{"compound": "(104) Sc₃TiPd₄ surface", "space_group": "P4/mmm, No. 123", "method": "DFT-r2SCAN", "E_surf [J/m^2]": 1.31}
{"compound": "GeS2", "space_group": "P42/nmc", "method": "r2SCAN+D4", "ρ [g/cm3]": 3.39, "decomposition energy (negative if stable) [meV per atom]": 29, "experiment": "GeS2 (orthorhombic, Fdd2): density = 2.94 g/cm³ (single crystal)"}
{"compound": "(01-12) thallium arsenic selenide surface", "space_group": "R3m, No. 160", "method": "r2SCAN+rVV10", "E_surf [J/m^2]": 0.30}
{"compound": "Ta₅W₃", "space_group": "P4/mmm, No. 123", "method": "r2SCAN, for the best-conducting or the mean polarisation", "remark": "above a zero of ε1 at 1.68 eV that is too damped to count", "lowest plasmon energy for the electric field along the most conductive direction or averaged over directions [eV]": 23.92}
{"compound": "Bi4GeTe7", "space_group": "P-3m1", "method": "r2SCAN+rVV10", "frequency of the lowest-lying optical mode [cm^-1]": 12, "highest Γ-point phonon frequency including LO–TO splitting [cm^-1]": 153}
{"compound": "wurtzite-derived zinc silicon nitride", "system": "temperature: 300, grain: 20, mass of: Si, mass: 65.4", "method": "Boltzmann equation in r2SCAN, with Si's mass set to 65.4", "share of κ_lat due to interband phonon tunnelling at 300 K (r2SCAN, Boltzmann equation, mass substitution on one element) [%]": 0.35, "r2SCAN BTE 4ph share of heat-carrying phonon scattering at T = 300 K with mass substitution on one element [%]": 3.0, "κ-weighted median phonon MFP at 300 K with mass substitution on one element (Boltzmann transport, r2SCAN meta-GGA) [nm]": 496.7, "r2SCAN phonon thermal conductivity in the a direction at 300 K from Boltzmann transport theory with one element's mass artificially altered [W/m·K]": 50.51, "b-direction κ_ph at 300 K from the Peierls–Boltzmann equation at the r²SCAN level, with one element assigned a different atomic mass [W/m·K]": 55.22, "r²SCAN Boltzmann transport lattice thermal conductivity κ_lat along c at 300 K with an artificial mass for one element [W/m·K]": 61.51}
{"compound": "Ba2ZnWO6", "space_group": "Fm-3m", "method": "strained cells' stresses (r2SCAN+U)", "longitudinal elastic modulus (AMSET input) [GPa]": 224}
{"compound": "Al₆Ge₅", "space_group": "R-3c, No. 167", "method": "DFT-r2SCAN", "shear elastic modulus [GPa]": 50, "Young's modulus E [GPa]": 123}
{"compound": "(201) Pd₄Cu₅Sb surface", "space_group": "P-1, No. 2", "method": "DFT-r2SCAN", "E_surf [J/m^2]": 1.30}
{"compound": "Lu2(CN2)3", "space_group": "R32", "method": "DFT-HSE06", "total magnetic moment per atom [μB per atom]": 0.00}
{"compound": "tetragonal dialuminum trisulfide", "method": "DFT-HSE06", "ρ [g/cm3]": 2.69, "decomposition energy (negative if stable) [meV per atom]": -66, "experiment": "Al2S3 (wurtzite): density = 2550 kg/m³"}
{"compound": "tetraphosphorus triselenide", "space_group": "Pnma, No. 62", "method": "HSE06+D3", "formation energy per atom [eV/atom]": -0.01}
{"compound": "AsTeSe₃", "space_group": "P2₁/m, No. 11", "method": "r2SCAN+rVV10", "calculated electronic band gap [eV]": 0.00}
{"compound": "SrCaCoN₂", "space_group": "C2/m, No. 12", "method": "DFT-HSE06", "calculated direct band gap [eV]": 1.82}
{"compound": "CrIrO₄", "space_group": "I4₁md, No. 109", "method": "DFT-r2SCAN", "atomic volume [Å^3/atom]": 10.1}
{"compound": "Ag₂MgSiS₄", "space_group": "I-42m, No. 121", "method": "r2SCANh", "atomic volume [Å^3/atom]": 21.7}
{"compound": "GdBiO₃", "space_group": "R-3, No. 148", "method": "Boltzmann equation in r2SCAN", "fraction of the phonon thermal conductivity carried by interband tunneling at 300 K (r2SCAN BTE) [%]": 14.71, "average phonon linewidth-to-frequency ratio at 300 K from the Boltzmann transport equation with r2SCAN [%]": 4.49}
{"compound": "LaAu₃In₄", "space_group": "P4/mmm, No. 123", "system": "wavelength: 300, thickness: 10", "method": "PBEsol, from the optical spectrum", "plasma frequency of the conduction electrons [eV]": 5.35}
{"compound": "Hf2Pd3Zn", "space_group": "P4mm", "method": "DFT-r2SCAN", "atomic volume [Å^3/atom]": 16.7}
{"compound": "BaY2O4", "space_group": "Pnma", "method": "an optimally tuned hybrid with spin-orbit coupling", "calculated electronic band gap [eV]": 5.64}
{"compound": "Sc3Ni2Zn3", "space_group": "Cmcm", "method": "DFT-r2SCAN", "calculated electronic band gap [eV]": 0.00}
{"compound": "HfMoN2", "space_group": "Pnma", "method": "DFT-r2SCAN", "Λ_50 at 300 K (phonon BTE, r2SCAN) [nm]": 45.8, "relative weight of four-phonon processes in the scattering of heat-conducting phonons at 300 K (r2SCAN Boltzmann transport) [%]": 2.7}
{"compound": "beta-tantalum oxide nitride", "space_group": "P2₁/c, No. 14", "method": "r2SCANh", "formation energy per atom [eV/atom]": -2.20}
{"compound": "Sr₃Ta₆Si₄O₂₆", "space_group": "P-62m, No. 189", "method": "DFT-HSE06", "calculated direct band gap [eV]": 4.70, "calculated band gap with SOC [eV]": 4.67, "ρ [g/cm3]": 5.87, "decomposition energy (negative if stable) [meV per atom]": 4}